Simulation summary

Crystal & Space group & System & Theory & Remark & Harmonic mean of the directional hole effective masses [m_0] \\
\hline
MoSeTe & P6$_3$mc & - & DFT (LDA) & - & 1.121 \\
Cd$_4$PTe$_2$Br & Pmm2 & +0.8% uniaxial strain along [100] & DFT-PBE & doubtful: the gap is so narrow that the bands may be inverted & 0.334 \\
Zr$_2$PbSrO$_6$ & I$\bar{4}$2m & - & DFT-PBE & - & 1.918 \\
MoSSe & P$\bar{6}$m2 & - & optB88-vdW & - & 0.782 \\
Sn2S3Se & Ima2 & - & DFT-PBEsol & doubtful & 0.844 \\
ordered Ba$_{0.5}$Sr$_{0.5}$HfO$_3$ & P4/mmm & +1% uniaxial strain along [001] & DFT-PBE & doubtful & 1.287 \\
TiSnPbSrO$_6$ & I$\bar{4}$ & - & DFT (LDA) & - & 1.256 \\
AlInO$_3$ & P6$_3$/mmc & -1.5% biaxial strain in the (0001) plane & DFT-PBE & - & 1.593 \\